Calculated properties

Al3Ge3H3PbSr2 in R3 | MS2 (remark: doubtful: it includes the strain energy of another functional's geometry) | mixing energy relative to SrAlGeH and PbAlGeH in the P3m1 structure 2.068 meV atom⁻¹